Calculated properties

At the PBE0 level, Sc2AlN3 [I4/mmm] (+2% biaxial strain in the (001) plane, other dimensions held) shows a calculated lowest direct band-gap energy E_dir of 2.249 eV.
At the PET-MAD-S 1.6 (machine-learned potential) level, Hg8S5Te3 [P3m1, no. 156] shows a C44 of 10.77 GPa, a polycrystalline Poisson's ratio ν (Hill average) of 0.365, a longitudinal sound velocity vl (polycrystalline) of 2.923 km/s, a polycrystalline transverse sound velocity of 1.347 km/s and a Debye temperature from elastic constants of 146.3 K.
At the r2SCAN50 level, CdHfO3 [R-3] (+0.8% biaxial strain in the (10-10) plane) shows a calculated lowest direct band-gap energy E_dir of 8.019 eV.
At the r2SCAN+D3(BJ) level, Sr2CdI6 [P-31m] shows an atomic volume of 43 Å³ per atom.
At the MACE-MPA-0 (machine-learned potential) level, W2SO5 [P4mm, no. 99] (under biaxial strain of +1.5% in the (110) plane) (remark: doubtful: it relaxed to a cell whose proportions differ from the given one's by over 8%) shows an atomic volume of 23 Å³ per atom.
At the HSE06 hybrid DFT level, Zn4HgSSe4 [R3m, no. 160] (+1% biaxial (10-10) strain at constant perpendicular cell length) shows a mean distance to the closest neighbouring atom of 2.469 Å, a shortest Se nearest-neighbour distance of 2.477 Å and a longest Se–X distance (X = first-shell neighbor) of 2.649 Å.
At the optPBE-vdW level, W3Te4S2 [P1, no. 1] shows a formation energy of -0.3 eV per atom.
At the SG4 level, Ba2MgZnGe2 [P-4m2] shows a N(E) within ~0.4 eV of EF of 0.200 states/eV per atom, a maximum zone-centre phonon frequency ω_max of the modelled cell of 268.6 cm^-1 and an enthalpy of mixing ΔH_mix from the P4/nmm end members BaMgGe and BaZnGe of 10.17 meV/atom.
At the MACE-MPA-0 (machine-learned potential) level, NiPd5 [P4/mmm, no. 123] (remark: without LO-TO splitting) shows a highest-frequency Γ mode without LO–TO splitting of 221 cm^-1.
At the WC level, InSc2O [R-3m, no. 166] shows an atomic volume of 16 Å³ per atom.
At the HSE06 hybrid DFT level, TaNb2Ga [P4/mmm] shows a formation energy of -0.3 eV per atom.
At the MACE-MPA-0 (machine-learned potential) level, In5P2Bi3 [I-4m2, no. 119] shows a lowest optical phonon frequency at Γ (imaginary shown as negative) of 23.73 cm^-1.